DFT results

Ca6SnSiO2 (P4/mmm), +1.2% biaxial strain in the (110) plane by SevenNet-l3i5 (machine-learned potential) -> mean atomic volume 22.2 A^3/atom
MnNi5Ga4 (P4/mmm) by LAK -> calculated energy gap 0.00 eV